First-principles data

C₂H₄ adsorbed on Al/Cu-terminated θ-CuAl₂(101) was studied in rev-vdW-DF2, where its shortest C-Al distance (adsorbate C, surface Al) equals 2.03 Å, its maximum C-H bond length within the adsorbate equals 1.11 Å and its length of the C–C bond in the adsorbed state equals 1.53 Å.
Within rev-vdW-DF2, Al(CH₃)₃* on Br-precovered Al-terminated γ-TiAl(110) (7.3 Br per nm²) (1.37 nm² of surface per periodic cell) (remark: the surface itself rearranges; an adsorbed state may be short-lived; it may split as it lands; the layer has a lower arrangement that the search missed; may include a further rebuilding of the surface) is found to have a shortest C-Al distance (adsorbate C, surface Al) of 2.05 Å and a maximum Al-C bond length within the adsorbate of 2.33 Å.
CHCCHCHC surface species on a Ni₂Al₃(101̄1) slab with aluminum termination was studied in rev-vdW-DF2, where its shortest C-Al distance (adsorbate C, surface Al) equals 2.01 Å, its maximum C–C bond distance in the adsorbate equals 1.50 Å and its C–H bond distance in the adsorbate equals 1.10 Å.
Within rev-vdW-DF2, CH₃ adsorbed on Cl-precovered (5.6 nm⁻²) Al-terminated RuAl(100) (1.07 nm² of surface per periodic cell) (remark: the search may have missed a lower arrangement of the layer) is found to have a shortest C-Al distance (adsorbate C, surface Al) of 1.99 Å and a C–H bond distance in the adsorbate of 1.10 Å.